Calculated properties

## orthorhombic SrPtSbAs in Amm2
r²SCAN results
calculated band gap: 0.00 eV

## monoclinic NaLiZnSe2 (010) in C2/m, 6.1 Å thick
PBEsol results
calculated band gap: 1.23 eV

## Zr3Sn in Cmcm, (001) surface, 7.7 Å film
PBEsol results
calculated band gap: 0.00 eV
measured: bulk Zr3Sn (A15, Pm-3n): band gap = 0 eV (a metal, no gap)

## Nb6CN2, (10-10) film, about 9 Å thick (on the ordered crystal's own axes), with Ta for the outermost Nb
HSE06 results
calculated band gap: 0.00 eV

## tetragonal Mg3PtPd2 (110) in P4/mmm, 12.7 Å thick
PBEsol results
calculated band gap: 0.00 eV

## tetragonal TaCo4Ga3 (100) in I4/mmm, 8.2 Å thick
r²SCAN results
calculated band gap: 0.00 eV

## rhombohedral PuRh3 in R-3m
HSE06 results
calculated band gap: 0.00 eV
measured: PuRh3 (AuCu3 type, Pm-3m): band gap = 0 eV (metallic, no gap)

## hexagonal Zr4InC2S (11-20) in P-6m2, 5.0 Å thick
HSE06 results
calculated band gap: 0.00 eV